Computed values

[r2SCAN+rVV10 and HSE06] Pb2Cu(OH)4Cl2 [P4mm] (remark: signs depend on the cell's orientation): piezoelectric strain constant d15 = 1.8 pC/N, piezoelectric strain constant d31 = 0.5 pC/N, piezoelectric strain constant d33 = 0.6 pC/N
[r2SCAN+rVV10 and r2SCAN] Cd2Zn2TeSe3 [C2] (remark: signs depend on the cell's orientation): piezoelectric strain constant d34 = -3.2 pC/N, piezoelectric strain constant d36 = -2.5 pC/N
[r2SCAN and PBEsol+U] BiRuO4 [Pc] (remark: signs depend on the cell's orientation): piezoelectric strain constant d11 = 19.9 pC/N, piezoelectric strain constant d12 = -5.8 pC/N, piezoelectric strain constant d13 = -6.3 pC/N, piezoelectric strain constant d15 = 13.2 pC/N, piezoelectric strain constant d24 = 23.1 pC/N, piezoelectric strain constant d26 = 91.5 pC/N
[r2SCAN meta-GGA] kesterite Cu2BeSnSe4 (remark: signs depend on the cell's orientation): piezoelectric strain constant d14 = -1.4 pC/N, piezoelectric strain constant d15 = -1.5 pC/N, piezoelectric strain constant d31 = -0.5 pC/N, piezoelectric strain constant d36 = -2.0 pC/N
[r2SCAN+rVV10 and r2SCAN] Mg4Se3S [R3m] (remark: signs depend on the cell's orientation): piezoelectric strain constant d15 = 5.9 pC/N, piezoelectric strain constant d22 = -3.9 pC/N, piezoelectric strain constant d31 = 2.8 pC/N, piezoelectric strain constant d33 = -5.6 pC/N
[r2SCAN and HSE06] AgTiMoO6 [P1] (remark: signs depend on the cell's orientation): piezoelectric strain constant d31 = -1.7 pC/N, piezoelectric strain constant d32 = 0.1 pC/N, piezoelectric strain constant d33 = -1.3 pC/N, piezoelectric strain constant d34 = -4.0 pC/N, piezoelectric strain constant d35 = -7.7 pC/N, piezoelectric strain constant d36 = 14.4 pC/N
[r2SCAN meta-GGA] Sr4Al6O12S [I-43m] (remark: signs depend on the cell's orientation): piezoelectric strain constant d14 = 16.8 pC/N
[r2SCAN and HSE06] Gd5Y11O24 [P1] (remark: signs depend on the cell's orientation): piezoelectric strain constant d11 = 0.0 pC/N, piezoelectric strain constant d12 = 0.0 pC/N, piezoelectric strain constant d13 = 0.0 pC/N, piezoelectric strain constant d14 = 0.0 pC/N, piezoelectric strain constant d15 = 0.0 pC/N, piezoelectric strain constant d16 = -0.1 pC/N
[r2SCAN meta-GGA] SrLa4Si3O13 [P63] (remark: signs depend on the cell's orientation): piezoelectric strain constant d14 = -0.8 pC/N, piezoelectric strain constant d15 = 1.5 pC/N, piezoelectric strain constant d31 = 0.8 pC/N, piezoelectric strain constant d33 = -0.4 pC/N
[r2SCAN+U and HSE06] Bi2MgMnO6 [R3] (remark: signs depend on the cell's orientation): piezoelectric strain constant d11 = 9.1 pC/N, piezoelectric strain constant d14 = 15.5 pC/N, piezoelectric strain constant d15 = 60.6 pC/N, piezoelectric strain constant d22 = 18.1 pC/N, piezoelectric strain constant d31 = 3.2 pC/N, piezoelectric strain constant d33 = 16.4 pC/N
[r2SCAN+rVV10 and r2SCAN] CdAl4Sb4S [R3m] (remark: signs depend on the cell's orientation): piezoelectric strain constant d15 = 0.5 pC/N, piezoelectric strain constant d22 = -0.6 pC/N, piezoelectric strain constant d31 = -0.6 pC/N, piezoelectric strain constant d33 = -0.8 pC/N
[r2SCAN+U and HSE06] La3MnGa5O14 [P321] (remark: signs depend on the cell's orientation): piezoelectric strain constant d11 = -4.1 pC/N, piezoelectric strain constant d14 = 0.7 pC/N